DFT results

the reaction HCO* → CO* + H* on Al/Cu-terminated θ-CuAl2(101) by RPBE//rev-vdW-DF2 (remark: the surface itself rearranges) -> forward activation barrier from the adsorbed reactant 0.62 eV
fluorinated (1-102) surface of α-Al2O3, with 8.2 terminal and 8.2 bridging F per nm², recoil ejection of AlF from the surface, outward normal recoil of the entire AlF group, E = 15.79 eV (3 Al-O + 2 Al-F bonds to the substrate, Al depth 1.57 Å from the topmost atom), 1.22 nm² lateral cell, 0 K, 1 trajectory by r2SCAN molecular dynamics -> z(58.6 fs) − z(0) for AlF 3.55 Å, z(70.55 fs) − z(0) for AlF 4.07 Å, z(83.02 fs) − z(0) for AlF 4.58 Å, z(95.68 fs) − z(0) for AlF 5.08 Å
bixbyite In2O3 [Ia-3], C on O's site, net spin 1 μB at charge +5 and 0 μB at charge +4, in a metastable form at charge +4 by HSE06 (remark: it has rearranged away from the named sites; one charge is never the lowest (negative U); the same atoms are lower as another defect; an unsure charge correction; from an extrapolated curve; such values missed their lab check) -> Franck–Condon shift d_FC in charge state +4, from the geometry of charge state +5 0.58 eV, S_HR in charge state +4, from the geometry of charge state +5 28
C on N's site with added H near the interface of SiO2 on the polar faces of GaN, in the GaN, 3.9 Å away from interface 1 with SiO2, gallium face (0001) by HSE06 (remark: one site in one model; this method missed its lab check) -> (+1/0) charge transition level above the VBM of GaN 0.00 eV